Computed values

Within ωB97M(2) with measured sublimation enthalpies, the reaction Ru(tmm)(CO)3(g) + 6 O2(g) → Ru(s) + 5 CO2(g) + 2 CO(g) + 3 H2O(g) (tmm: trimethylenemethane) (remark: the same calculation in ωB97M-V missed its lab check) is found to have a ΔH_rxn(298 K) of -25.29 eV.